Calculated properties

With LDA, we obtain for ordered Hf1.5Ti0.5Rh (P4mm, #99) (ε_biax = -2.25% in the (001) plane, all other strains zero) a density of electronic states g(E) within roughly 0.2 eV on either side of the Fermi level of 0.632 states/eV per atom.